DFT results

## SnGe5 (C2221), B substituting for Ge (site 2 of 4), 1 in 20
r²SCAN results
density of states within about 0.4 eV of the Fermi energy: 0.156 states/eV per atom

## Pt3Pd3Ge2Si (P-6, #174), Ga_Si center, 25% Ga
r²SCAN+SOC results
density of states within about 0.4 eV of the Fermi energy: 0.250 states/eV per atom